Computed values

triclinic Al<sub>3</sub>NPAs (space group No. 1), antimony incorporated on the phosphorus sublattice (site 2 of 2), 1 of 8 replaced | DFT (PBEsol) (remark: doubtful: it includes the strain energy of another functional's geometry) | substitutional energy 2.13 eV
RhCo (space group I41/amd), (100) surface, 7.2 Å film | DFT (PBEsol) (remark: doubtful) | net magnetic moment μ 1.13 μ_B/atom
monoclinic CsRbO<sub>2</sub>Cl (space group No. 8), (010)-oriented surface, 4.9 Å thick | DFT (PBEsol) | density of states N(E) averaged over approximately E<sub>F</sub> ± 0.2 eV 2.042 states/eV per atom
Zr8C5N3 (space group R-3m), P substituting for C (site 1 of 3), 20% P | r2SCAN meta-GGA | density of states N(E) averaged over approximately E<sub>F</sub> ± 0.4 eV 0.258 states/eV per atom